DFT results

crystal & symmetry & system & theory & result \\
\hline
La6SnP2Se3 & C2/m & - & r²SCAN+rVV10 & real part ε_1 of the complex permittivity for 633 nm light 4.2; imaginary part of the dielectric constant at a wavelength of 633 nm 4.7 \\
rhombohedral Cu2 O12 S3 & R-3 & - & r2SCAN & pressure derivative of the band gap 9.9 meV/GPa; calculated ∂E_g/∂(ln V) -0.57 eV; calculated change in the smallest direct energy gap per unit volumetric strain -1.80 eV; logarithmic volume derivative of the magnetic moment 0.05; bulk modulus 57.5 GPa \\
FeRhSbO6 & P-31c & 121Sb Mössbauer spectrum & r2SCAN & Sb Mössbauer shift δ (w.r.t. InSb) 6.82 mm/s; Sb Mössbauer quadrupole coupling constant e²qQ -2.27 mm/s; Sb-site V_zz 5.18 ×10²¹ V/m²; antimony electric field gradient (EFG) asymmetry parameter 0.00 \\
cubic Bi4 Pd3 Zr3 & I-43d & - & r2SCAN & ⟨q_Bader⟩(Zr) 1.59 e; ⟨q_Bader⟩(Pd) -1.10 e; ⟨q_Bader⟩(Bi) -0.37 e \\
monoclinic Mg2 Sr2 Zn1 & C2/c & - & r2SCAN & Zn 3d orbital occupancy per atom 10; occupied Zn 3d band centre relative to E_F -7.15 eV \\
monoclinic hexabromodisilane (SiBr3) & C2/m & - & r²SCAN+rVV10 & pressure derivative of the band gap -151 meV/GPa; calculated ∂E_g/∂(ln V) 1.33 eV; calculated change in the smallest direct energy gap per unit volumetric strain -0.41 eV; bulk modulus 8.8 GPa \\
monoclinic Mg2 N6 Ta3 Zr1 & C2/m & - & r2SCAN & bandwidth of hyperbolic dispersion 0.51 eV; ⟨ε_2^inter⟩ (800–2500 nm) 21 \\
orthorhombic F1 Fe1 Na1 O4 P1 & Pbcn & - & r²SCAN+U & magnetization M 0.00 Bohr magnetons per atom \\